Simulation summary

Within r2SCAN, a Ni-for-Cu substitution (4-fold site) in ZnCu5O8 (#119) (1 of 10 replaced) (remark: doubtful: it includes the strain energy of another functional's geometry) is found to have a substitution energy of -0.69 eV.